According to DFT-PBEsol, Sr2N2I (space group P-1) (remark: doubtful: it relaxed to a cell whose proportions differ from the given one's by over 8%) has an average DOS within approximately ±0.4 eV of the Fermi level of 0.400 states/eV per atom.
According to DFT-PBEsol, Cu substituting for Ni (6-fold site) in Ni2AgAl3 (space group P3m1) (1 in 8) has an average DOS within approximately ±0.4 eV of the Fermi level of 0.492 states/eV per atom.
According to DFT-PBEsol, a (0 0 1) slab of SbP5 (space group P2_1/m) (10.8 Å thick film) has an E_vac − EF of 4.78 eV.
According to DFT (LDA), a Sn atom occupying an In lattice site (next to 3 P and 1 Sb) in In3GaP2Sb2 (space group P3m1) (16.7% Sn-doped) (remark: doubtful) has a total magnetic moment per cell of 0.059 μB and a highest spin moment of any atom of 0.015 μB.
At the HSE12 level, a vanadium atom occupying a Cd lattice site in cadmium germanium diphosphide chalcopyrite (25% V-doped) shows a theoretical HOMO-LUMO gap of 1.056 eV, a total magnetic moment per cell of 3 μB and a highest spin moment of any atom of 2.467 μB.
At the DFT-HSE06 level, an Al atom occupying a Cd lattice site in CdZn2Se3 (space group I-4m2) (1 out of 5) (remark: doubtful: it includes the strain energy of another functional's geometry) shows a substitutional energy of 0.96 eV.
According to optB88-vdW, BaTa2Se5S (space group Cm) (remark: doubtful) has a CBM effective mass of 0.80 m_e.
According to DFT-HSE06, a Cr atom occupying a Ta lattice site in double perovskite strontium aluminum tantalate (space group Fm-3m) (1 out of 4) has a theoretical HOMO-LUMO gap of 1.667 eV, a total magnetic moment per cell of 1 μB and a highest spin moment of any atom of 1.138 μB.
At the DFT-r2SCAN level, a Sr atom occupying a Ba lattice site in Ruddlesden-Popper dibarium stannate (space group I4/mmm) (1 out of 10) shows a substitutional energy of 0.03 eV.
According to DFT-r2SCAN, a (1 1 1) slab of Pd6Zn2B (space group Fm-3m) (4.6 Å thick film) has an E_vac − EF of 4.98 eV.
According to HISS, a (11-20) slab of Ru3Ni (space group P-6m2) (6.7 Å thick film) has an average DOS within approximately ±0.2 eV of the Fermi level of 0.663 states/eV per atom.
At the HSE12s level, a (1 0 0) slab of Sc3Pd7 (space group C2/m) (21.1 Å thick film) shows an E_vac − EF of 3.62 eV.